tetragonal In3PtCa (I4mm, no. 107) by DFT (r2SCAN) -> CIELAB lightness L* 80, a* value -3, color parameter b* 2, chroma C* 4
monoclinic Al4Sr5 (C2/m, no. 12) by DFT (r2SCAN) -> CIELAB lightness L* 77, a* value 0.00, color parameter b* 7, chroma C* 7
Fe3GaSn2 (P6/mmm) by DFT (r2SCAN) -> CIELAB lightness L* 77, a* value -1, color parameter b* 2, chroma C* 3
monoclinic Ni3Mg5 (C2/c, no. 15) by DFT (r2SCAN) -> CIELAB lightness L* 80, a* value 6, color parameter b* -7, chroma C* 9
hexagonal SnIrZr (P-62m, no. 189) by DFT (r2SCAN) -> CIELAB lightness L* 76, a* value 1, color parameter b* -2, chroma C* 2
Heusler InPd2Lu by DFT (r2SCAN) -> CIELAB lightness L* 81, a* value 2, color parameter b* 34, chroma C* 34
cubic In2Pd6Ca3 (Im-3m, no. 229) by DFT (r2SCAN) -> CIELAB lightness L* 79, a* value 1, color parameter b* 11, chroma C* 11
tetragonal Ru3V2Nb (P4/mmm, no. 123) by DFT (r2SCAN) -> CIELAB lightness L* 83, a* value 1, color parameter b* -2, chroma C* 2
Ca3Tl (Fm-3m) by DFT (r2SCAN) -> CIELAB lightness L* 84, a* value 2, color parameter b* 0.00, chroma C* 2
ScTi2SnN (P4/mmm) by DFT (r2SCAN) -> CIELAB lightness L* 75, a* value 1, color parameter b* 6, chroma C* 6
cubic FeMn2V (F-43m, no. 216) by DFT (r2SCAN) -> CIELAB lightness L* 76, a* value 0.00, color parameter b* 0.00, chroma C* 0.00
Sc4AsTeSe2 (P2/m) by DFT (r2SCAN) -> CIELAB lightness L* 56, a* value 1, color parameter b* -4, chroma C* 4
orthorhombic Sr2P3 (Pnna, no. 52) by DFT (r2SCAN) -> CIELAB lightness L* 60, a* value 3, color parameter b* 0.00, chroma C* 3
tetragonal GaMg2Sc (P4/mmm, no. 123) by DFT (r2SCAN) -> CIELAB lightness L* 79, a* value 0.00, color parameter b* 2, chroma C* 2
orthorhombic Pd2SrP4 (Fddd, no. 70) by DFT (r2SCAN) -> CIELAB lightness L* 70, a* value -3, color parameter b* 4, chroma C* 5
Ca6Zn5In (Cmmm) by DFT (r2SCAN) -> CIELAB lightness L* 78, a* value -4, color parameter b* -5, chroma C* 6
ZrMnCo2Ir2Al2 (P-4m2) by DFT (r2SCAN) -> CIELAB lightness L* 76, a* value -2, color parameter b* 2, chroma C* 3
tetragonal Ir2NiHf (P4/mmm, no. 123) by DFT (r2SCAN) -> CIELAB lightness L* 77, a* value 1, color parameter b* -6, chroma C* 6
tetragonal AlZn4Sc5 (P4/mmm, no. 123) by DFT (r2SCAN) -> CIELAB lightness L* 77, a* value 2, color parameter b* 3, chroma C* 3
cubic AgPdY4 (F-43m, no. 216) by DFT (r2SCAN) -> CIELAB lightness L* 80, a* value -2, color parameter b* -3, chroma C* 4
monoclinic Bi2Ag2Ba (P21/m, no. 11) by r2SCAN+rVV10 -> CIELAB lightness L* 72, a* value 0.00, color parameter b* -4, chroma C* 4
Ti2FeRh (Fm-3m) by DFT (r2SCAN) -> CIELAB lightness L* 80, a* value -1, color parameter b* 7, chroma C* 7
Y3Au7Al4 (C2/m) by DFT (r2SCAN) -> CIELAB lightness L* 81, a* value 1, color parameter b* 4, chroma C* 4
orthorhombic AlCuBa2 (Amm2, no. 38) by DFT (r2SCAN) -> CIELAB lightness L* 77, a* value -1, color parameter b* 6, chroma C* 6